Simulation summary

crystal & system & functional & remark & result \\
\hline
restructured amorphous Si3N4 surface bearing NH2 and NH following uptake of 6.9 HF per nm² & in-plane supercell area: 1.16 nm2 & rev-vdW-DF2//r2SCAN+rVV10 & a rebuilt layer, which a real surface needn't reach; one patch of a glass that a learned potential made & shift of the vacuum level from the unmodified surface, relative to the potential deep in the slab 0.48 eV \\
amorphous 2:2:1 indium-gallium-zinc oxide & O atom (bonded to 2 In and 2 Zn at 1.96 to 2.20 Å), pristine, quenched model 6 & r2SCAN meta-GGA & such values missed their lab check; a learned potential made the glass & ¹⁷O quadrupole coupling C_Q (eQV_zz/h) 2.01 MHz; electric field gradient asymmetry parameter 0.78 \\
gaseous GeMe4⁺ & doublet, cation of: tetramethylgermane & ωB97X-D3(BJ) & - & zero-point vibrational energy 3.915 eV \\
Si0.5Ge0.5(100)-(2×1) surface, each dimer atom capped by one Cl & removal of one surface atom as SiCl(g), in-plane supercell area: 1.23 nm2 & RPBE//r2SCAN+rVV10 & not checked against measurements; an upper bound; one random arrangement of the alloy & E_removal (easiest site found, any ligands from the surface) 4.19 eV \\